With DFT (r2SCAN), we obtain for FeGaAl (Fdd2) (no spin) a formation enthalpy of -0.07 eV atom⁻¹. With DFT (r2SCAN), we obtain for GaTi₂SiN₅ (I4₁/amd) a formation enthalpy of -1.25 eV atom⁻¹. Calculations on Zn2HfGeO6 (P21/c) with DFT (r2SCAN) yield a formation enthalpy of -2.27 eV atom⁻¹. With DFT (r2SCAN), we obtain for BiO2 (C2/c) a formation enthalpy of -1.10 eV atom⁻¹. Calculations on andalusite-type Al₂GeO₅ with r2SCAN+rVV10 yield a formation enthalpy of -2.78 eV atom⁻¹. With DFT (r2SCAN), we obtain for VNiC (P3̄) a formation enthalpy of -0.29 eV atom⁻¹. Calculations on Ag2MnSe3S (P21/m) with r2SCAN+rVV10 yield a formation enthalpy of -0.25 eV atom⁻¹. Calculations on Ca₄AuSb₃ (P2₁2₁2₁) with DFT (r2SCAN) yield a formation enthalpy of -1.07 eV atom⁻¹. Calculations on Hf₃In₂Ga (Pbcm) with DFT (r2SCAN) yield a formation enthalpy of -0.33 eV atom⁻¹. Calculations on PtCu₂₂Au₄ (F4̄3m) with DFT (r2SCAN) yield a formation enthalpy of -0.01 eV atom⁻¹. With r2SCAN+rVV10, we obtain for Fe₂SiO₃Se (P2₁/c) a formation enthalpy of -1.74 eV atom⁻¹. Calculations on Li₂VF₆ (P4₂/mnm) with r2SCAN+U yield a formation enthalpy of -3.15 eV atom⁻¹. Calculations on alpha-Bi₂Se₃ with rev-vdW-DF2 yield a formation enthalpy of -0.38 eV atom⁻¹. Measurements on Bi2Se3 (R-3m) find a formation enthalpy of -140.2 kJ/mol (298 K). Calculations on Co₂MnSiO₆ (Pna2₁) with r2SCAN+U yield a formation enthalpy of -1.98 eV atom⁻¹. With DFT (r2SCAN), we obtain for MgHf₂Ta₂C₂ (P6₃/mmc) a formation enthalpy of -0.58 eV atom⁻¹. Calculations on YMnTe₃ (P2/m) with HSE06+D3 yield a formation enthalpy of -1.05 eV atom⁻¹.